We ran DFT (PBEsol) on Mg1 Pt1 Zn1 (F-43m) (remark: doubtful) and found that its polycrystalline transverse sound velocity is 1.550 km s⁻¹ and its elastic Debye temperature θD is 198.3 K. When Al2 Cs2 P2 S1 (C2/m) is calculated with DFT (PBEsol), the polycrystalline transverse sound velocity is 2.369 km s⁻¹ and the elastic Debye temperature θD is 259.9 K. We ran MACE-MPA-0+D3(BJ) (machine-learned potential) on ordered BeGe0.5Si0.5As0.5P1.5 (P1) and found that its polycrystalline transverse sound velocity is 3.842 km s⁻¹ and its elastic Debye temperature θD is 493.8 K. When ZrTi3Pd12 (P-3m1) is calculated with EAM (force field), the polycrystalline transverse sound velocity is 1.831 km s⁻¹ and the elastic Debye temperature θD is 244.2 K. When Al1 As1 Ga2 S2 Te1 (Cm) is calculated with DFT (PBEsol), the polycrystalline transverse sound velocity is 2.366 km s⁻¹ and the elastic Debye temperature θD is 272.4 K. We ran PET-OMat-S (machine-learned potential) on ordered Zr0.75Ti0.25MoGe (Pm) and found that its polycrystalline transverse sound velocity is 3.412 km s⁻¹ and its elastic Debye temperature θD is 437.2 K. When Ba2 Cu1 O8 Pd5 (P-4m2) is calculated with MACE-MPA-0 (machine-learned potential), the polycrystalline transverse sound velocity is 2.874 km s⁻¹ and the elastic Debye temperature θD is 401.1 K. When Bi1 In2 Pd4 Sb1 Zr4 (I-4) is calculated with PET-OMAD-S (machine-learned potential), the polycrystalline transverse sound velocity is 2.388 km s⁻¹ and the elastic Debye temperature θD is 287.4 K. When Ag1 Al3 Mn2 (P4/mmm) is calculated with DFT (PBEsol), the polycrystalline transverse sound velocity is 3.153 km s⁻¹ and the elastic Debye temperature θD is 437.7 K. When Be1 Cd2 Mg3 S3 Te3 (Cm) is calculated with PET-OMat-S+D3(BJ) (machine-learned potential), the polycrystalline transverse sound velocity is 1.872 km s⁻¹ and the elastic Debye temperature θD is 211.6 K. When Fe2 Mn1 Ni2 Pd1 (P4/mmm) is calculated with DFT (PBEsol), the polycrystalline transverse sound velocity is 3.061 km s⁻¹ and the elastic Debye temperature θD is 445.8 K. When ordered Ca2Au3InAl0.5Ga3.5 (I-42m) is calculated with PET-OMat-S (machine-learned potential), the polycrystalline transverse sound velocity is 1.447 km s⁻¹ and the elastic Debye temperature θD is 175.1 K. We ran PET-OMat-S (machine-learned potential) on Nb2 Ta4 V1 (P21/m) and found that its polycrystalline transverse sound velocity is 1.334 km s⁻¹ and its elastic Debye temperature θD is 173.5 K. We ran DFT (PBEsol) on Al4 Co1 Ni2 Pt1 (P4mm) and found that its polycrystalline transverse sound velocity is 2.862 km s⁻¹ and its elastic Debye temperature θD is 414.8 K. When ZnCd3Hg6S2Te8 (Cm) is calculated with Stillinger-Weber (force field), the polycrystalline transverse sound velocity is 1.599 km s⁻¹ and the elastic Debye temperature θD is 169.4 K. We ran PET-OMat-S (machine-learned potential) on Al4 Co4 Rh2 Ru2 Ta1 Ti3 (Fmm2) and found that its polycrystalline transverse sound velocity is 3.132 km s⁻¹ and its elastic Debye temperature θD is 438.0 K. When ScMoB2 (Amm2) is calculated with DFT (PBEsol), the polycrystalline transverse sound velocity is 5.327 km s⁻¹ and the elastic Debye temperature θD is 781.8 K. When ordered CuTa0.5Nb1.5Sb3 (Fmm2) is calculated with PET-OMAD-S (machine-learned potential), the polycrystalline transverse sound velocity is 2.740 km s⁻¹ and the elastic Debye temperature θD is 338.5 K. When ordered CdSn0.75Ge0.25As2 (I-4m2) is calculated with PET-OMAD-S (machine-learned potential), the polycrystalline transverse sound velocity is 1.994 km s⁻¹ and the elastic Debye temperature θD is 220.8 K. We ran PET-OMat-S+D3(BJ) (machine-learned potential) on Au4 Bi1 Na2 Rb6 Sb3 (Cm) and found that its polycrystalline transverse sound velocity is 1.075 km s⁻¹ and its elastic Debye temperature θD is 111.0 K. We ran PET-MAD-S 1.6 (machine-learned potential) on Sr3CaAg8Al8 (I4mm) and found that its polycrystalline transverse sound velocity is 2.075 km s⁻¹ and its elastic Debye temperature θD is 248.3 K. When ordered GeTe1.5S0.5 (C2) is calculated with DFT (PBEsol), the polycrystalline transverse sound velocity is 1.479 km s⁻¹ and the elastic Debye temperature θD is 158.1 K. We ran PET-OMAD-S (machine-learned potential) on As2 Be1 Mg1 P2 Si2 (C2) and found that its polycrystalline transverse sound velocity is 3.537 km s⁻¹ and its elastic Debye temperature θD is 434.1 K. When CuAgIn4As2Te4 (C222) is calculated with DFT (PBEsol) (remark: doubtful: it relaxed to a cell whose proportions differ from the given one's by over 8%), the polycrystalline transverse sound velocity is 1.810 km s⁻¹ and the elastic Debye temperature θD is 193.9 K.